## Ce3Sn (space group Pm-3m, cubic)
r2SCAN results
permittivity at 633 nm (ε1): -1.4
permittivity at 633 nm (ε2): 21

## Pt5Si (space group C2/m)
r2SCAN results
permittivity at 633 nm (ε1): -10
permittivity at 633 nm (ε2): 24

## NdPtIn (space group P-62m, hexagonal)
r2SCAN results
permittivity at 633 nm (ε1): 3.4
permittivity at 633 nm (ε2): 20

## ZrSiSb (space group P4/nmm, tetragonal)
r2SCAN results
permittivity at 633 nm (ε1): 15
permittivity at 633 nm (ε2): 15

## La2FeAgC (space group P4/mmm)
r2SCAN results
permittivity at 633 nm (ε1): 2.1
permittivity at 633 nm (ε2): 16

## TiMn2GaC2 (space group P6_3/mmc, hexagonal)
r2SCAN results
permittivity at 633 nm (ε1): 7.6
permittivity at 633 nm (ε2): 25

## FeGa (space group R-3m, rhombohedral)
r2SCAN results
permittivity at 633 nm (ε1): -5.7
permittivity at 633 nm (ε2): 27

## CaAuZn2Ga (space group Imm2, orthorhombic)
r2SCAN results
permittivity at 633 nm (ε1): -18
permittivity at 633 nm (ε2): 17